Calculated properties

Calculations on BAlNP (Pmc21, orthorhombic) with DFT-PBEsol yield a formation enthalpy of -0.4 eV/atom.

Calculations on CsBeP (P63/mmc, hexagonal) with DFT-PBEsol yield a formation enthalpy of -0.4 eV/atom.

With DFT-PBEsol, we obtain for ZnPdAu6 (I4/mmm, tetragonal) a formation enthalpy of -0.1 eV/atom.

Calculations on ScTa2Zn6 (P6/mmm, hexagonal) with AM05 (remark: doubtful: it includes the strain energy of another functional's geometry) yield a formation enthalpy of -0.1 eV/atom.